r²SCAN run on InTiS2 (space group R-3m, #166) finished: ε1 at 633 nm = -3.6, dielectric loss factor ε″ at 633 nm wavelength = 11
r²SCAN run on Ba2MgPt2 (space group Ibam, #72) finished: CIELAB lightness L* = 69, CIELAB a* = 0.00, color parameter b* = -1, CIE 1976 a,b chroma = 1
r²SCAN run on LaRh2Pd3 (space group Cmmm) finished: interband contribution to ε2 at 3 eV = 13, interband contribution to ε2 at 5 eV = 7.5
r²SCAN run on tetragonal strontium magnesium tungstate finished: per-atom electron population of the occupied W(5d) states = 3.1, band center ε_5d − E_VBM of occupied W states = -4.16 eV, per-atom electron population of the occupied O(2p) states = 5.1, band center ε_2p − E_VBM of occupied O states = -2.06 eV